First-principles data

bare W(110), one impact of a neutral 50 eV Ar atom, incident along the normal, aimed at a point 0.1 Å from the highest W atom, on a line that passes 0.10 Å from W at the top and 1.48 Å from W 2.1 Å below the top, slab at 0 K, at the moment of the greatest force on the projectile / r²SCAN molecular dynamics (remark: one trajectory, not a mean) / force felt by the impacting particle: 157.7 eV/Å / separation between the projectile and its nearest W neighbour: 1.33 angstrom / depth of the projectile relative to the highest host atom (positive below, negative above): -1.28 angstrom / E_kin,proj: 2.98 eV